DFT results

A surface Ti atom (bonded to 5 O, and to I of the adsorbate; 0.6 Å below the adsorbate-free surface's top heavy atom) beside reacted SiH2I2 (split into H2ISi (on O and Ti) and I (on Ti)) on clean (101) face of TiO₂ in the anatase structure (areal coverage of 0.86 per square nanometer) was studied in HSE06 ΔSCF on r²SCAN+rVV10 geometries (remark: its lab check passed, but had no case like this; other products may be lower; less sure for a transition metal in a compound), where its Ti 2p3/2 core-level shift with respect to the substrate line equals -0.28 eV.
The 19 non-hydroxyl O atoms (those within 4 Å of the defect) at an O vacancy holding two H (charge +2; as one H on metal and a hydroxyl; the missing O was bonded to 2 In, 1 Ga and 1 Zn; nearest metals In at 2.2 Å, Zn at 2.2 Å, In at 2.3 Å, Ga at 2.3 Å and In at 3.4 Å) in amorphous oxide with a metal composition of In:Ga:Zn = 5:1:3 was studied in r2SCAN meta-GGA (remark: not checked against measurements; a learned potential made the glass; without the cell's charged background, about 0.2 eV higher per unit of positive charge), where its average defect-induced change in the initial-state O 1s binding energy of the same atoms equals 0.20 eV.
Within harmonic transition-state theory on rev-vdW-DF2, AlH(CH₃)₂* ⟶ AlH(CH₃)* + CH₃* on Al/Ir-terminated IrAl(110) with an Cl areal density of 7.8 atoms per nm² (slab cell with a surface area of 1.02 nm²) (remark: this method missed its lab check on clean surfaces' barriers; an adsorbed state may be short-lived; it may split as it lands; the saddle has no imaginary mode on a rigid slab; the surface itself rearranges; the layer rearranges into a higher form than its reference, and a lower one may exist; the barrier may be too low, as DFT didn't follow the whole path) is found to have a log10 kf(200 °C) in s⁻¹ of 4.8, a log10 kf(300 °C) in s⁻¹ of 6.0 and a log10 kf(400 °C) in s⁻¹ of 6.9.
the gas-phase protolysis VCl4 + (CH3)3CNH2 → V((CH3)3CNH)Cl3 + HCl was studied in transition-state theory with Eckart tunneling on r²SCAN-D4//ωB97X-D3(BJ) (remark: the same calculation in ωB97M-V missed its lab check on rates), where its log10 rate constant (cm3 molecule-1 s-1, 100 °C, high-P limit) equals -18.3, its log10 rate constant (cm3 molecule-1 s-1, 200 °C, high-P limit) equals -17.6, its log10 rate constant (cm3 molecule-1 s-1, 300 °C, high-P limit) equals -17.1 and its log10 rate constant (cm3 molecule-1 s-1, 400 °C, high-P limit) equals -16.7.
Within LAK on r²SCAN geometries, an O atom (bonded to 2 In and 1 Ga; 2.44 Å from the defect) at an O vacancy (charge +2; the missing O was bonded to 1 In and 2 Ga; nearest metals In at 1.9 Å, Ga at 2.0 Å, Ga at 2.6 Å, Ga at 2.7 Å and In at 3.3 Å) in amorphous oxide of In and Ga in the atomic ratio 1:5 (remark: such values missed their lab check; a learned potential made the glass; includes a lasting rearrangement of the glass) is found to have a ¹⁷O quadrupole coupling C_Q (eQV_zz/h) of 3.95 MHz.
A cobalt-on-hafnium substitution (CoHf) in zircon-type hafnium(IV) silicate (charge 0, spin 5/2, about Cs symmetry, nucleus: O with 1 Si at 1.62 Å, 1 Co at 2.10 Å and 1 Hf at 2.10 Å, 2.1 Å from the atom with the most spin, mean of 2 alike) was studied in HSE06 hybrid DFT, where its atomic p spin population ρp (PAW sphere) equals 0.114 electrons.
Within r2SCAN meta-GGA, an In atom (bonded to 6 O; 2.22 Å from the defect) at an O vacancy (charge +2; the missing O was bonded to 4 In; nearest metals In at 2.2 Å, In at 2.3 Å, In at 2.3 Å, In at 2.5 Å and In at 3.6 Å) in amorphous In-Ga oxide (In:Ga = 2:1) (remark: not checked against measurements; a learned potential made the glass; without the cell's charged background, about 0.2 eV higher per unit of positive charge; with the core hole its sign may differ) is found to have an initial-state contribution to the In 1s binding energy shift from the average over In atoms in the defect-free film of -0.01 eV and an initial-state In 1s core-level shift (CLS) from the same atom's binding energy in the pristine structure of 0.11 eV.
An ordered monolayer of the thiol C8H18S (R-SH → RS* + H*, R = octyl, H* on a surface anion) on clean hexagonal La₂O₃(0001) slab (grafting density 3.74 molecules/nm², 2 per simulation cell) was studied in rev-vdW-DF2 (remark: this kind of calculation missed its lab check; such changes were mostly too negative; includes a rearrangement of the surface), where its WF shift vs. uncoated substrate (flat-band vacuum-level step) equals -0.43 eV.
Within ωB97M-V/SMD//B3LYP-D4 with 12 explicit outer waters, the aqueous [Ge(C₆H₅O)(OH)₄]⁻ ion (trigonal bipyramidal, singlet, ligand bound by 1 phenolic O; ligand, in any protonation state: phenolate) is found to have a combined IAO charge of all outer-sphere H2O molecules of -0.31 e.
Within harmonic transition-state theory on r²SCAN+rVV10//rev-vdW-DF2, the elementary step CH₃N* → CH₂N* + H* on the Al/Cu-terminated θ-CuAl₂(101) surface (remark: the same calculation in rev-vdW-DF2 missed its lab check on barriers) is found to have a log10 kf(200 °C) in s⁻¹ of -0.7, a log10 kf(300 °C) in s⁻¹ of 1.7, a log10 kf(400 °C) in s⁻¹ of 3.3 and a common logarithm of the rate constant of the back reaction in s⁻¹ per site, at 300 °C and unit coverages of 4.6.
the elementary step SiH₂Cl₂(ads) → SiH₂Cl(ads) + Cl(ads) on CsCl-structured RuSi(110) terminated by both Ru and Si, at Ru precoverage of 16.5 nm⁻² (slab cell with a surface area of 0.97 nm²) was studied in r²SCAN+rVV10//rev-vdW-DF2 (remark: the same calculation in rev-vdW-DF2 missed its lab check on clean surfaces' barriers; the program warned about an electronic state; an adsorbed state may be short-lived; it may split as it lands; the surface itself rearranges; a lower path, on which other bonds change too, may exist; the path may rise further; only an estimate, as no saddle converged), where its Ea from the adsorbed reactant equals 0.60 eV.
Within RPBE on rescaled r²SCAN geometries, a free-standing 1.28 nm thick (100) film of NiSi [Pnma] (20 atomic layers, both faces Si-terminated and cut 0.87 Å above the next Ni layer, with 5.4 F atoms/nm² adsorbed in an ordered layer on the top face, 300 K, current along [010]) (remark: not checked against measurements) is found to have a ballistic Landauer conductance per width of 8.71 G₀/nm, a Sharvin conductance per unit area of 0.519 ×10¹⁵ S/m², a ballistic conductance per unit area normalised by its bulk value of 0.922, a bulk-normalized conductivity (CRTA, same τ as bulk) of 0.553 and a ballistic conductance normalised by that of the bare film for the same transport direction of 1.01.
Within transition-state theory with Eckart tunneling on ωB97M-V//ωB97X-D3(BJ), the gas-phase reaction MoO2(acac)2 + C6H5OH → MoO(OC6H5)(acac)2(OH) (second reactant: a molecular model of a phenolic hydroxyl; surface modeled: an oxidised carbon mask, or a resist; acac: acetylacetonate) (remark: not checked against measurements) is found to have a log10 of the per-collision reaction probability at 100 °C in the high-pressure limit of -19.3, a log10 of the per-collision reaction probability at 200 °C in the high-pressure limit of -16.9, a log10 of the per-collision reaction probability at 300 °C in the high-pressure limit of -15.3 and a log10 of the per-collision reaction probability at 400 °C in the high-pressure limit of -14.2.
Within r2SCAN meta-GGA, a Zn atom (bonded to 4 O; 2.52 Å from the defect) at interstitial H (charge -1; as a hydroxyl; nearest metals Zn at 2.5 Å, In at 2.5 Å, Zn at 2.5 Å, In at 2.9 Å and Zn at 3.1 Å) in amorphous oxide of In and Zn in the atomic ratio 2:1 (remark: such values missed their lab check; a learned potential made the glass; it may ionize in a larger cell; metals trap two of the electrons, and in HSE06 such forms are almost never as stable as charge +1) is found to have a C_Q(⁶⁷Zn) of -27.1 MHz and an electric field gradient asymmetry parameter of 0.67.
Within ωB97M-V/SMD//B3LYP-D4, the In-O bond-breaking step in wet etching of In₂O₃ (modeled by the In(OH)₂(H₂O)-OIn(OH)₂(H₂O) cluster) by liquid water (neat H₂O, hydrolytic route, 3 added explicit H₂O) (remark: this method missed its lab check; the change with temperature is unreliable; the metal has fewer neighbors than in many solids, so may react far more easily than its film; the metal may hold too few waters; ωB97M-V's barriers on metals are below measured ones; forms with a further bridge, which can be much lower, were left out) is found to have a Gibbs free energy of activation ΔG‡ at 80 °C for the greatest climb from the reactants or any previously reached minimum of 32.9 kJ mol⁻¹, a log10 of the per-bond transition state theory rate in s⁻¹ at 80 °C in pure H2O of 8.0, a Gibbs free energy of activation ΔG‡ at 160 °C for the greatest climb from the reactants or any previously reached minimum of 34.9 kJ mol⁻¹ and a log10 of the per-bond transition state theory rate in s⁻¹ at 160 °C in pure H2O of 8.7.
the reaction AlH3(N(CH3)3)* → AlH3* + N(CH3)3* on Ir(111) precovered with 2.5 Me-amd per nm² (1.61 nm² cell, Me-amd: N,N'-dimethylacetamidinate) was studied in optB88-vdW//rev-vdW-DF2 (remark: the same calculation in rev-vdW-DF2 missed its lab check on clean surfaces' barriers; the barrier may be too high, as the path starts above the reactants' lowest state), where its transition-state energy referenced to the vapour-phase reactant equals -1.82 eV.
aqueous-phase acidic Si–Cl hydrolysis with H₃O⁺ in a Si(SiH₃)₃–Cl cluster representing silicon after halogen etching (etchant 1 mol dm⁻³, 1 additional explicit solvent water, direct route with no adduct) was studied in ωB97M-V/C-PCM//B3LYP-D4 (remark: this method missed its lab check; no saddle was found, so a constrained structure stands in for it; with so few waters the separated reactants lie too high, so the etchant seems too reactive), where its activation free energy with respect to the isolated reactants at 25 °C (Si–O formation with Si–Cl scission) equals 120.3 kJ mol⁻¹.
Within harmonic transition-state theory on r²SCAN+rVV10//rev-vdW-DF2, CH₃CH₂OH* → CH₃CH₂O* + H* on ethylbenzene-precovered Mo(110) (1.7 molecules/nm²) (1.75 nm² cell, PhEt: ethylbenzene) (remark: the same calculation in rev-vdW-DF2 missed its lab check on clean surfaces' barriers; the search may have missed a lower arrangement of the layer) is found to have a log10 kf(200 °C) in s⁻¹ of 12.6, a log10 kf(300 °C) in s⁻¹ of 12.5, a log10 kf(400 °C) in s⁻¹ of 12.5 and a common logarithm of the rate constant of the back reaction in s⁻¹ per site, at 300 °C and unit coverages of -2.7.
Within r²SCAN+rVV10, a short-circuited bottom SrRuO₃(001) (SrO-terminated) / tetragonal P4mm PbTiO₃(001) / top Ir(001) capacitor (film 17 cation planes thick, TiO₂-terminated, cubic perovskite SrRuO₃ and fcc Ir both strained to fit the film, abrupt interfaces and a single domain, polarized downward, planes counted in the direction of P) (remark: not checked against measurements) is found to have a plane-resolved DOS at E = EF in cation plane no. 1 of 0.14 per eV per cation, a plane-resolved DOS at E = EF in cation plane no. 2 of 0.0048 per eV per cation, a plane-resolved DOS at E = EF in cation plane no. 3 of 0.0039 per eV per cation, a plane-resolved DOS at E = EF in cation plane no. 4 of 0.00027 per eV per cation, a plane-resolved DOS at E = EF in cation plane no. 5 of 0.00015 per eV per cation and a plane-resolved DOS at E = EF in cation plane no. 6 of 2.9e-05 per eV per cation.
The O atom (of those within 4 Å) whose 1s level changes most at an O vacancy (charge +2) in amorphous oxide with a metal composition of In:Ga:Zn = 1:1:2 was studied in LAK with a full core hole on r²SCAN geometries (remark: such values missed their lab check; a learned potential made the glass; some sites aren't minima in HSE06; most sites include a lasting rearrangement of the glass), where its average O K-edge NEXAFS onset energy (3 sites each bonded to 2 In and 2 Zn, 0.25 Mb cross-section criterion, 1 eV broadening, aligned using the experimental ZnO peak) equals 531.51 eV, its arithmetic mean of the oxygen K-edge onsets of the 3 sites with bonds to 1 indium, 1 gallium and 1 zinc atoms (defined at 0.25 Mb, 1 eV spectral broadening, energy axis calibrated with the measured ZnO peak) equals 531.32 eV, its arithmetic mean of the oxygen K-edge onsets of the 5 sites with bonds to 1 indium, 1 gallium and 2 zinc atoms (defined at 0.25 Mb, 1 eV spectral broadening, energy axis calibrated with the measured ZnO peak) equals 531.87 eV, its O K-edge NEXAFS centroid position (528 to 548 eV, broadened by 1 eV, energy axis calibrated on the experimental ZnO peak, mean of 35 absorbing sites) equals 538.43 eV, its center of gravity of the O K-edge absorption spectrum between 528 and 548 eV (broadened by 1 eV, calibrated against the measured peak of ZnO, lowest of 35 sites) equals 537.97 eV and its normalized first moment of the O K-edge XAS over 528–548 eV (1 eV broadening, energy axis aligned to the experimental ZnO peak, highest of 35 sites) equals 538.97 eV.
C_O + H near the interface of amorphous HfO₂ on amorphous InGaZnO₄ (0.9 angstroms inside the InGaZnO₄ (amorphous) from interface 1) was studied in HISS (remark: one site in one model; includes a wider rearrangement of the stack; its depth differs with its charge; the passivant doesn't stay bonded at the defect; not checked against measurements), where its binding energy of H relative to a free H atom (positive if bound), Fermi level at the VBM of amorphous InGaZnO₄ equals 5.82 eV and its detachment energy of hydrogen as a free atom when the Fermi level lies at midgap of amorphous InGaZnO₄ equals 4.04 eV.
Within r²SCAN+rVV10, one triplet O2 molecule in Sc₂O₃ glass (at rest in the lowest-energy site of one cell, centered 2.09 Å from the nearest atom of the pristine glass, shortest O–O contact 2.22 Å) (remark: a learned potential made the glass; the search can miss sites where the gas takes an electron or reacts; the gas is partly an ion, which semilocal DFT favours; some of the gas's spin passes to the glass) is found to have a highest harmonic frequency of the guest (host atoms fixed) of 1120 cm-1, an ω_harm of the guest (2nd highest mode, fixed host) of 410 cm-1, a 3rd highest harmonic normal-mode frequency of the gas species with the glass network fixed of 350 cm-1, a 4th highest harmonic normal-mode frequency of the gas species with the glass network fixed of 290 cm-1, a 5th highest harmonic normal-mode frequency of the gas species with the glass network fixed of 230 cm-1 and a 6th highest harmonic normal-mode frequency of the gas species with the glass network fixed of 200 cm-1.
A Si atom (in Cl3Si; bonded to 3 Cl) of the adsorbed product of the step SiCl3* → SiCl2* + Cl* (earlier: Si2Cl6 dissociates at its bond to SiCl3; SiCl3 = trichlorosilyl) on clean (0001)-oriented α-Al₂O₃ surface (areal coverage of 0.73 per square nanometer) was studied in r²SCAN+rVV10 (remark: the product may have lower forms), where its smallest bond length d(Si–Cl) equals 2.09 angstrom, its longest Si-Cl bond distance equals 2.40 angstrom and its z − z(top heavy atom of the adsorbate-free surface) equals 2.7 angstrom.
Within ωB97M-V/SMD//B3LYP-D4, H₃O⁺-driven hydrolytic Si–C bond breaking in aqueous solution for Si(OH)₃–CH₂F, a cluster model of an unexposed or plasma-treated low-k film (3 additional explicit water molecules, 1 M etchant, associative mechanism) (remark: this method missed its lab check; probably too high, as the hydronium must stay beside the bond) is found to have a Gibbs free energy of activation ΔG‡ at 25 °C for the greatest climb from the reactants or any previously reached minimum of 190.9 kJ mol⁻¹, a log10(k_Eyring/s⁻¹) per bond at 25 °C with 1 mol/L etchant of -20.6 and a base-10 logarithm of the second-order rate constant per bond in L/(mol·s) from the Eyring equation at 25 °C and infinite dilution of -20.6.
Zn on Al's site (charge -1; 0.2 Å into the amorphous InGaZn4O7 from the interface; nearest its centre are Zn at 0.0 Å, O at 1.9 Å and O at 1.9 Å) in a stack of amorphous InGaZn₄O₇ capped with amorphous Al₂O₃ was studied in PBEsol on HSE06 geometries (remark: atoms' shifts narrowly missed their lab check; one small model of the interface), where its defect-induced Al 2p BE shift without final-state effects (one atom 2.9 Å from the defect center, higher signed value of the 2 site types there) equals -0.39 eV, its initial-state O 1s BE with the defect minus that without it, for one atom 3.1 Å from the defect center equals -0.40 eV, its initial-state Al 2p BE with the defect minus that without it, for one atom 3.2 Å from the defect center equals -0.59 eV, its initial-state Zn 2p core-level shift (CLS) in binding energy due to the defect for a single atom at 3.2 Å from its centre (lower in value of 2 inequivalent sites there) equals -0.35 eV, its defect-induced Zn 2p BE shift without final-state effects (one atom 3.2 Å from the defect center, higher signed value of the 2 site types there) equals -0.22 eV and its initial-state Zn 2p BE with the defect minus that without it, for one atom 3.3 Å from the defect center equals -0.37 eV.
An In atom (bonded to 6 O; 3.45 Å from the defect) at an O vacancy (charge +2; the missing O was bonded to 3 In and 1 Zn; nearest metals Zn at 1.8 Å, In at 2.5 Å, In at 2.7 Å, In at 2.7 Å and Zn at 3.0 Å) in amorphous In-Zn oxide (In:Zn = 1:1) was studied in HSE06 on r²SCAN geometries (remark: such values missed their lab check, which had only other elements; a learned potential made the glass; includes a lasting rearrangement of the glass), where its indium-115 quadrupolar coupling C_Q equals -282 MHz.
Within PBE0-D3(BJ)/SMD//B3LYP-D4, the aqueous cleavage of the Si-O bond of SiF3-OSn(OH)3 (a cluster model of a silicate of Sn) by water (3 further explicit waters, in pure water, associative path) (remark: this method missed its lab check; the metal has fewer neighbors than in many solids, so may react far more easily than its film; the metal may hold too few waters; forms with a further bridge, which can be much lower, were left out) is found to have a Gibbs free energy of activation ΔG‡ at 25 °C for the greatest climb from the reactants or any previously reached minimum of 38.2 kJ mol⁻¹ and a log10 of the per-bond transition state theory rate in s⁻¹ at 25 °C in pure H2O of 6.1.
Si₂H₆(ads) → SiH₃SiH₂(ads) + H(ads) on NbSi₂(101̄2) (Si termination, F precoverage 16.3 nm⁻²) (slab cell with a surface area of 1.53 nm²) was studied in optB88-vdW//rev-vdW-DF2 (remark: the same calculation in rev-vdW-DF2 missed its lab check on clean surfaces' barriers; the layer has a lower arrangement that the search missed; the surface itself rearranges; the layer rearranges into a higher form than its reference, and a lower one may exist; may include a further rebuilding of the surface; it binds differently on the clean surface), where its ΔΔE_TS (covered − clean, each vs. gas phase) equals 2.07 eV.
Within harmonic transition-state theory on r²SCAN+rVV10//rev-vdW-DF2, the reaction SiHCl3* → SiHCl2* + Cl* on Co/Si-terminated CoSi(100) precovered with 1.9 (EtCp) per nm² (1.56 nm² cell) (remark: the same calculation in rev-vdW-DF2 missed its lab check on clean surfaces' barriers; any barrier to entering the layer is left out; DFT didn't follow the whole path; the slab's lower magnetic state isn't used) is found to have a log10 of the reactive sticking coefficient at 300 °C, neglecting site blocking by the layer of -0.8.
BP on WSSe (S-W-Se from the bottom) in AbA Ba stacking (registry given bottom first, anions in caps, strained to a shared lattice constant a) was studied in r²SCAN+rVV10 (remark: not checked against measurements), where its vdW gap d_vdW (atomic plane to atomic plane) equals 3.643 angstrom, its out-of-plane potential difference (top minus bottom, in vacuum) equals 762.8 mV, its rigid-layer shear mode frequency equals 12.0 cm-1, its interlayer breathing frequency ωLB in the rigid-layer model equals 49.9 cm-1 and its net number of electrons transferred per unit area from the lower layer to the upper layer equals -2.85 ×10¹² cm⁻².
Within r²SCAN+rVV10, the reaction Si-O + NH3 → Si-NH2 + H-O of one molecule with one Si-O bond in borosilicate glass with four B to 15 Si (modelled as Si30B8O72) (at one 1.61 Å bond picked as typical, with the attacked Si bonded to 4 O, and the leaving O to 2 Si at an angle of 153° to the bond, in the product) (remark: the glass is a bond-switching model) is found to have an interatomic distance from the attacked Si center to the leaving-group O of 3.17 angstrom, a d(Si–N) between the attacked atom and the N from the molecule of 1.71 angstrom, a separation of the migrating hydrogen from the molecule-derived nitrogen of 1.59 angstrom and a distance of the transferred hydrogen atom from the leaving oxygen atom of 1.00 angstrom.
Within HSE06 hybrid DFT, C on O's site with added H near the interface of amorphous Al2O3 on bixbyite In2O3(001) (2.5 Å into the bixbyite In2O3 from interface 1) (remark: one site in one model) is found to have a total spin moment in charge state +2 of 1 Bohr magnetons and a largest atomic Hirshfeld spin population, on C, charge state +2 of 0.57 Bohr magnetons.